DFT results

## monoclinic Pt₂SnHfSe₈ [C2/m], neutral vacancy on the selenium sublattice (V_Se) (site 1 of 4), 24-atom simulation cell, with respect to the elemental phases
PET-OMAD-S (machine-learned potential) results
remark: doubtful: it includes the strain energy of another functional's geometry
formation energy: 2.1 eV

## Mg14AlSn [P312], neutral Mg vacancy (next to 2 Al and 10 Mg), 48-atom cell, from the pure elements
PET-OMat-S (machine-learned potential) results
formation energy: 0.7 eV

## rhombohedral Pd₄Zr₃ [R3̄], palladium-site nickel (Ni_Pd) (site 2 of 3), on 1 of 16 sublattice sites
r2SCAN results
substitution energy: 1.0 eV

## Ti3Co2Cu [P4/mmm], (110) surface, 4.2 Å film
r2SCAN results
DOS within ~0.2 eV of E_F: 0.755 states/eV per atom
spin polarization near the Fermi level: -12.65 %
largest on-site spin moment: 0.876 μ_B

## Ag2TlAsS4 [I222], (010) surface, 10.1 Å film
HSE06 results
calculated min. direct gap: 2.461 eV

## NbCoGe [Pnma], (100) surface, 9.4 Å film
HSE06 results
DOS within ~0.2 eV of E_F: 0.181 states/eV per atom

## monoclinic Al₂Si₂O₇ [C2/m]
r2SCAN+D3(BJ) results
enthalpy of formation: -3.1 eV atom⁻¹
experimental value: Al2Si2O7 (phase not stated): formation enthalpy = -767.5 kcal/mol (298 K)

## YbCuBi [P63mc], (10-10) surface, 15.9 Å film
r2SCAN results
surface energy σ: 1.0 J/m^2

## monoclinic Cu₂Ba₃Rb₂Sb₂S₁₀ [C2/m], neutral antimony-on-sulfur antisite (Sb_S) (next to 1 Cu and 1 S), 38-atom simulation cell, with respect to the elemental phases
vdW-DF-cx results
remark: doubtful: it includes the strain energy of another functional's geometry
formation energy: 2.0 eV

## (112̄0)-oriented rhombohedral TlRuF₆ surface [R3̄m], thickness t = 11.5 Å
PBEsol results
net spin moment: 0.4 μB per atom

## triclinic Pt₃Mg₅ [P1̄], neutral vacancy on the platinum sublattice (V_Pt) (8-fold site), 32-atom simulation cell
HISS results
DOS within ~0.4 eV of E_F: 0.283 states/eV per atom

## (100)-oriented tetragonal BiLaO₂Te surface [I4mm], thickness t = 6.1 Å
HSE03 results
calculated electronic band gap: 0.6 eV

## AuCu3-type lanthanum tristannide, neutral vacancy on the tin sublattice (V_Sn), 32-atom simulation cell
PBEsol results
DOS within ~0.4 eV of E_F: 0.556 states/eV per atom

## monoclinic Ga₆Ni₅ [C2/m], neutral oxygen interstitial defect (Oᵢ), supercell of 33 atoms, under nickel-rich conditions
r2SCAN results
formation energy: 0.5 eV

## tetragonal ZnCu₂GeTe₄ [I4̄], copper-site scandium (Sc_Cu) (site 2 of 2), on 1 of 8 sublattice sites
MACE-MPA-0 (machine-learned potential) results
substitution energy: -1.3 eV

## monoclinic BiLuO₄ [P2₁/c]
r2SCAN results
enthalpy of formation: -2.2 eV atom⁻¹